Simulation summary

r2SCAN+rVV10 gives Re4 cluster on defective freestanding 1L-MoS<sub>2</sub>, with 1 of every 16 top-face S atoms missing (most stable configuration found, no reaction with the surface) (remark: this method missed its lab check; each separated part has a vacancy of its own; rests on an intact structure that is metastable against reacting with the surface) an energy gain per atom on clustering of isolated adatoms (positive if clustering is favorable) of 0.47 eV, an adatom detachment energy (one atom, final state an isolated adatom) of 1.90 eV and a fragmentation energy into adsorbed clusters of 2 and 2 atoms of 2.45 eV.
PW6B95-D3(BJ)//ωB97X-D3(BJ) gives the gas-phase ligand redistribution reaction SiH<sub>2</sub>(CH<sub>2</sub>CH<sub>3</sub>)(N(CH<sub>3</sub>)<sub>2</sub>) + Zn(C<sub>2</sub>H<sub>5</sub>)<sub>2</sub> → SiH(CH<sub>2</sub>CH<sub>3</sub>)<sub>2</sub>(N(CH<sub>3</sub>)<sub>2</sub>) + ZnH(C<sub>2</sub>H<sub>5</sub>) (remark: not checked against measurements) a H(TS) − H(separated reactants) at 298 K on the singlet (S = 0) surface of 72.9 kJ mol⁻¹.
RPBE gives Zn diffusion in bulk Rh (remark: the same calculation in r2SCAN missed its lab check) a relative energy of substitutional Zn, referenced to the most stable Zn state there of 0.00 eV and a relative stability of the Zn_Rh–V_Rh pair (energy above the most stable Zn state there) of 1.65 eV.
scalar-relativistic r2SCAN predicts that the isolated neutral Hf–Tl diatomic system (lowest state found, a positive value means Tl is the positive end of the dipole) has a dipole moment at R = 0.45 Å of -1.90 D, a dipole moment at R = 0.5 Å of -2.41 D, a dipole moment at R = 0.6 Å of -3.80 D, a dipole moment at R = 0.7 Å of -6.05 D, a dipole moment at R = 0.8 Å of -4.93 D and a dipole moment at R = 0.9 Å of -4.67 D.
TASK on r2SCAN geometries gives GaN (P63mc) with Al on 1.39% of the Ga sites (6.1×10²⁰ cm⁻³) (periodic array of neutral dopants, at the undoped r2SCAN lattice, no spin-orbit coupling) (remark: not checked against measurements) a number of free carriers each dopant contributes to the host bands of 0.00.
r2SCAN+rVV10 gives a surface Ti atom (bonded to H and 5 O; 0.7 Å below the adsorbate-free surface's top heavy atom) beside the adsorbed product of the step SiH3* → SiH2* + H* (earlier: SiH3(NiPr2) dissociates at its bond to NiPr2) on pristine (101) facet of anatase TiO<sub>2</sub> (θ = 0.86 nm⁻²) (remark: the product may have lower forms) an internuclear distance of the titanium-hydrogen bond of 1.70 Å, a shortest Ti–O bond length of 1.92 Å and a maximum bond distance r<sub>max</sub>(Ti–O) of 2.14 Å.
DFT (r2SCAN) predicts that an O vacancy near the interface of amorphous Al2O3 on β-Ga2O3(-201) (1.0 Å into the amorphous Al2O3 from interface 2, total charge 0, reaction: the O vacancy + H2 → 2 H on its cations) (remark: one path at one site in one model; not checked against measurements) has an E<sub>IS</sub> − E(site⁰) − E(H<sub>2</sub>, gas) of 0.42 eV, an energy of the transition state with respect to the neutral site plus free H<sub>2</sub> of 1.34 eV and a final-state energy on the reaction path, measured from the unreacted neutral site and isolated H<sub>2</sub> of -1.46 eV.
r2SCAN molecular dynamics predicts that one impact of a neutral 25 eV Ar atom on clean β-Si<sub>3</sub>N<sub>4</sub> (0001) surface after reconstruction (incident along the normal, aimed at a point 0.1 Å from the highest Si atom, on a line that passes 0.10 Å from Si 0.6 Å below the top and 1.66 Å from N at the top, slab at 0 K, at the moment of the greatest force on the projectile) (remark: one trajectory, not a mean) has a force F exerted on the projectile of 48.1 eV/Å, a projectile–nearest Si distance of 1.49 Å, a depth of the impinging particle referenced to the topmost atom of the host (positive downwards) of -0.74 Å and a projectile kinetic energy E<sub>k</sub> of 6.48 eV.
PBEsol on rescaled r2SCAN geometries (VASP) predicts that interstitial Li at the I3-type (T2) stacking fault on the (0001) plane in hexagonal Ge (germanium) [#194] (+1 charge state, referenced to its preferred site in the bulk) (remark: not checked against measurements) has an E<sub>site</sub> at d = 0.0 Å from the fault center (next to 6 Ge) of 0.028 eV.
PBEsol at r2SCAN's lattice predicts that vanadium (V, which isn't a vacancy) on Si's site next to interstitial C in 4H-SiC [P63mc] (4H polytype, charge +1, C3v symmetry, local vibrational mode: the only one, mainly a stretch of C-C) (remark: the ground state's spin is unsure) has an ω<sub>harm</sub> of 1580 1/cm.
r2SCAN+rVV10 gives the reaction Si-O + CH3OH → Si-OCH3 + H-O of one molecule with one Si-O bond in amorphous Zn2SiO4 (at one 1.58 Å bond picked for a low transition state, with the attacked Si bonded to 4 O, and the leaving O to 1 Si and 1 Zn at an angle of 136° to the bond, at the transition state) (remark: a learned potential made the glass; other bonds change too; the attacked bond doesn't fully break; a higher saddle may lie on the way) a QTAIM charge of the attacked Si center of 3.21 e, a Bader charge on the leaving O atom of -1.44 e, a net Bader charge on the reacting molecule's O of -1.23 e and a QTAIM charge of the transferred H atom of 0.65 e.
RPBE on rescaled rev-vdW-DF2 geometries gives Ga in place of one Si atom in the top plane of the Si-terminated ZrSi2(021) surface (axes c < a < b) (remark: the same calculation in rev-vdW-DF2 missed its lab check on pure metals) a ΔE for host + GaH<sub>3</sub>(g) → host with Ga in place of one Si + 3/2 H<sub>2</sub>(g) + Si(s) of -1.05 eV and an energy change on moving the impurity to this site from an equivalent site 5.6 Å below the surface of -0.20 eV.
transition-state theory on r2SCAN+rVV10 gives the reaction Si-O + H2 → Si-H + H-O of one molecule with one Si-O bond in non-crystalline ZrSiO<sub>4</sub> (local geometry of one site picked for a low-energy final state: 1.67 Å bond from the attacked Si (4 O ligands) to the leaving O (bound to 1 Si and 2 Zr, angles to the bond 98° and 105°)) (remark: not checked against measurements; a learned potential made the glass; the search is unsure in glasses with a metal; no tunnelling or back reaction) a log10 of the rate constant in s⁻¹ from the pre-reaction complex at 400 °C of -2.0, a log₁₀ k<sub>eff</sub> (effective rate per bond in s⁻¹, equilibrium with 1 bar gas, 400 °C) of -6.8, a log10 of the rate constant in s⁻¹ from the pre-reaction complex at 900 °C of 3.8 and a log₁₀ k<sub>eff</sub> (effective rate per bond in s⁻¹, equilibrium with 1 bar gas, 900 °C) of -1.0.
transition-state theory on rev-vdW-DF2//r2SCAN+rVV10 gives the reaction O-H* + InMe3 → O-InMe2* + CH4 (first ligand exchange) on hydroxylated hexagonal La2O3(0001), with 10.0 OH per nm² (1.20 nm² cell) (remark: r2SCAN+rVV10 missed its lab check on barriers) a log10 of the number of barrier crossings per second per free site from the gas at 1 Torr, 200 °C of 4.5, a log10 of the number of barrier crossings per second per free site from the gas at 1 Torr, 300 °C of 3.5, a log10 of the number of barrier crossings per second per free site from the gas at 1 Torr, 400 °C of 2.8, a log10 k<sub>ads</sub>→TS (k in s⁻¹) at 100 °C of 2.9, a log10 k<sub>ads</sub>→TS (k in s⁻¹) at 200 °C of 4.8 and a log10 k<sub>ads</sub>→TS (k in s⁻¹) at 300 °C of 6.1.
LAK on r2SCAN geometries gives an O atom (bonded to 1 In and 2 Ga; 3.94 Å from the defect) at an O vacancy (charge +2; the missing O was bonded to 2 In and 2 Ga; nearest metals Ga at 2.3 Å, In at 2.4 Å, Ga at 2.4 Å, In at 2.4 Å and Ga at 3.3 Å) in amorphous indium gallium oxide with an atomic In:Ga ratio of 1:2 (remark: such values missed their lab check; a learned potential made the glass) a NQCC C_Q for ¹⁷O of 5.95 MHz.
RPBE on r2SCAN geometries predicts that a vanadium dopant on a Ti site in hexagonal TiB<sub>2</sub> (titanium diboride) [#191] (element-rich limits at μ<sub>i</sub> = μ<sub>i</sub>(pure element) or where a vacancy formation energy reaches zero, other compounds neglected) (remark: not checked against measurements; may not be converged with the cell's size) has a solution energy of V under Ti-rich conditions, relative to bulk V of 0.97 eV and a solution energy of V under B-rich conditions, relative to bulk V of -2.13 eV.
RPBE//r2SCAN+rVV10 predicts that the etch reaction NiF2(s) + CH3OH(g) → NiF(OCH3)(g) + HF(g) of bulk solid NiF<sub>2</sub> [P42/mnm] (remark: only r2SCAN+rVV10 has a lab check's verdict) has a ΔE<sub>rxn</sub> per atom removed (overall reaction) of 1.49 eV.
HSE06 on r2SCAN+rVV10 geometries gives Se-substituted 2H-MoTe<sub>2</sub> (P63/mmc, 6.25% of the Te sublattice, 1.6×10²¹ dopants/cm³) (periodically doped bulk layered solid, neutral dopants, cell held at the pristine r2SCAN+rVV10 size and shape, no spin-orbit interaction) (remark: not checked against measurements) a doping-induced shift of the lowest level of the split conduction band edge of 0.013 eV, a CB-edge spectral weight in the lowest split level of 86 %, a shift of the second-lowest split CBM level upon doping of 0.139 eV and a spectral weight of the second-lowest CBM-derived level of 11 %.
HSE06//r2SCAN+rVV10 predicts that the removal of one surface atom as H2O(g) on hydroxylated tetragonal SrTiO<sub>3</sub>(001) surface with SrO termination in reconstructed form, carrying OH that bridge two Sr and lattice OH, after 1.7 HCl per nm² have adsorbed (1.21 nm² slab cell) (remark: not checked against measurements; a rebuilt layer, which a real surface needn't reach; an upper bound) has a ΔE<sub>rem</sub> (minimum over sites found, any ligands supplied by the surface) of 0.74 eV.
PBEsol on r2SCAN+rVV10 geometries predicts that free-standing GeO<sub>2</sub> in the rutile structure (P42/mnm, (110) slab, thickness = 6 cation layers) (2×1 lateral cell (36 Å²), no adsorbates, 2 substitutional Y at Ge sites and 1 V_O, dopants in the subsurface cation layer) (remark: the same calculation in r2SCAN+rVV10 missed its lab check) has an E<sub>seg</sub> (vs. film center, negative = favorable) of -0.076 eV per Y.
LAK on r2SCAN geometries gives an In atom (bonded to 6 O; 2.61 Å from the defect) at interstitial H (charge +1; as a hydroxyl; nearest metals Ga at 2.4 Å, In at 2.6 Å, In at 2.7 Å, In at 2.9 Å and In at 3.1 Å) in amorphous indium gallium oxide with an atomic In:Ga ratio of 3:1 (remark: such values missed their lab check, which had only other elements; a learned potential made the glass) a C_Q(¹¹⁵In) of 71 MHz.
DFT (r2SCAN) predicts that an O atom (bonded to 1 In and 2 Ga; 3.77 Å from the defect) at an O vacancy holding one H (charge -1; as H on metal; the missing O was bonded to 2 Ga and 1 Zn; nearest metals Ga at 1.5 Å, Ga at 1.6 Å, Zn at 2.0 Å, Ga at 3.5 Å and Zn at 3.5 Å) in amorphous indium gallium zinc oxide with an atomic ratio of In:Ga:Zn = 1:3:2 (remark: not checked against measurements; a learned potential made the glass; metals trap two of the electrons, and in HSE06 such forms are almost never as stable as charge +1; without the cell's charged background, about 0.2 eV higher per unit of positive charge; with the core hole its sign may differ) has an initial-state O 1s binding energy relative to the average for oxygen in the defect-free film of -0.38 eV and an O 1s binding energy shift without final-state effects, relative to the same atom in the absence of the defect of -0.34 eV.
r2SCAN+rVV10 predicts that a surface Si atom (bonded to Cl and 2 Si, and to B of the adsorbate; 1.9 Å below the adsorbate-free surface's top heavy atom) beside reacted BH3 (inserted into a surface Si-Si bond) on Cl-terminated Si(100)-(2×1) (one Cl per dimer atom) (θ = 0.85 nm⁻²) (remark: other products may be lower) has an internuclear distance of the silicon-chlorine bond of 2.06 Å, a d_Si-Si of 2.34 Å and a surface–adsorbate Si–B bond length of 2.00 Å.
HSE06 on r2SCAN geometries gives an O atom (bonded to 1 In and 3 Zn at 1.93 to 2.15 Å) in amorphous indium gallium zinc oxide with an atomic ratio of In:Ga:Zn = 3:1:1 (pristine structure from quench run 6) (remark: such values missed their lab check; a learned potential made the glass) a NQCC C_Q for ¹⁷O of -1.53 MHz.